According to r²SCAN, a tungsten-on-rhodium substitution in rhodium aluminide (No. 221) has a relaxation volume in a 216-site supercell of 3.8 Å³, a distance from the point-defect atom to the closest aluminum atom of 2.58 Å and a Bader charge of the W defect atom of -2.69 e.

According to HSE06, interstitial gold in beta-silicon nitride (in its lowest form at each charge) (remark: not checked against measurements) has an Ω_rel at q = 0 of 5.2 Å³.

At the r²SCAN level, a substitutional scandium dopant in rhodium (No. 225) shows a relaxation volume in a 216-site supercell of 4.3 Å³, a distance from the point-defect atom to the closest rhodium atom of 2.71 Å and a Bader charge of the Sc defect atom of 1.57 e.

At the r²SCAN level, the indium–hydrogen complex (In_Sn–H_i) in rutile tin dioxide (in its lowest form at each charge) (remark: not checked against measurements) shows an Ω_rel at q = 0 of 6.0 Å³, a formation energy sensitivity to equibiaxial tensile strain in the (001) plane for the defect with charge 0, ∂E_form/∂ε of -99 meV/%, a lowest slope of formation energy vs. tensile strain among defect orientations, uniaxial stress along [100], charge 0 of -46 meV/% and a strain sensitivity of the defect formation energy under [100] uniaxial tensile stress, signed maximum over orientations (q = 0) of 6 meV/%.

According to DD-r2SCAN, the hydrogen–hydrogen complex (H_i–H_i) in A-lanthanum oxide (in its lowest form at each charge) (remark: not checked against measurements) has an Ω_rel at q = 0 of 2.5 Å³, a formation energy sensitivity to equibiaxial tensile strain in the (001) plane for the defect with charge 0, ∂E_form/∂ε of -50 meV/%, a lowest slope of formation energy vs. tensile strain among defect orientations, uniaxial stress along [100], charge 0 of -20 meV/% and a strain sensitivity of the defect formation energy under [100] uniaxial tensile stress, signed maximum over orientations (q = 0) of -4 meV/%.

At the DD-r2SCAN level, Mn on Y's site in cubic Y2O3 (Ia-3) (in its lowest form at each charge) (remark: not checked against measurements) shows a trace of the relaxation volume tensor for q = -1, EF at the VBM of -2.8 Å³ and a relaxation volume in charge state -1 with the Fermi level at the conduction band minimum of -7.5 Å³.

According to DD-r2SCAN, Y on Si's site in 4H-SiC (P63mc) (in its lowest form at each charge) (remark: the spin is unsure; not checked against measurements) has a trace of the relaxation volume tensor for q = +1, EF at the VBM of 13.6 Å³, a relaxation volume in charge state +1 with the Fermi level at the conduction band minimum of 14.1 Å³, a strain derivative of the defect formation energy, dE_f/dε, for biaxial tension in the (001) plane, q = +1, EF at the VBM of -437 meV/%, a strain derivative of the defect formation energy for uniaxial stress along [100] (tensile strain positive), charge state +1, EF at the VBM, minimum over defect orientations of -180 meV/% and a maximum strain derivative of the defect formation energy over orientations, uniaxial tension along [100], charge state +1, Fermi level at the VBM of -171 meV/%.

According to DD-r2SCAN, a missing oxygen atom in hafnon (hafnium silicate) (in its lowest form at each charge) (remark: not checked against measurements) has an Ω_rel at q = 0 of -3.3 Å³, a formation energy sensitivity to equibiaxial tensile strain in the (001) plane for the defect with charge 0, ∂E_form/∂ε of 51 meV/%, a lowest slope of formation energy vs. tensile strain among defect orientations, uniaxial stress along [100], charge 0 of 16 meV/% and a strain sensitivity of the defect formation energy under [100] uniaxial tensile stress, signed maximum over orientations (q = 0) of 32 meV/%.

According to PBEsol, a substitutional beryllium dopant in alpha-tungsten (remark: this method missed its lab check) has a relaxation volume ΔV_rel of -4.6 Å³, a slope of the defect formation energy versus biaxial strain in the (110) plane (tensile positive) of 109 meV/% and a strain coefficient of the formation energy for uniaxial stress along [100], tension positive of 42 meV/%.

According to r²SCAN, a tungsten-on-nickel substitution in Ni2Al3 (No. 164) has a relaxation volume in a 180-site supercell of 12.9 Å³, a distance from the point-defect atom to the closest aluminum atom of 2.51 Å and a Bader charge of the W defect atom of -3.69 e.

At the r²SCAN level, C on Si's site next to interstitial H in diamond cubic Si (Fd-3m) (in its lowest form at each charge) shows a trace of the relaxation volume tensor for q = +1, EF at the VBM of -9.9 Å³, a relaxation volume in charge state +1 with the Fermi level at the conduction band minimum of -12.7 Å³, a strain derivative of the defect formation energy, dE_f/dε, for biaxial tension in the (001) plane, q = +1, EF at the VBM of 76 meV/%, a strain derivative of the defect formation energy for uniaxial stress along [110] (tensile strain positive), charge state +1, EF at the VBM, minimum over defect orientations of -4 meV/% and a maximum strain derivative of the defect formation energy over orientations, uniaxial tension along [110], charge state +1, Fermi level at the VBM of 75 meV/%.

At the PBEsol level, the aluminum–vacancy complex (Al_In–v_In) in ZB indium phosphide (in the lowest form on its migration path) (remark: the same calculation in r2SCAN missed its lab check) shows a trace of the relaxation volume tensor for q = -3, EF at the VBM of -37.1 Å³ and a relaxation volume in charge state -3 with the Fermi level at the conduction band minimum of -75.7 Å³.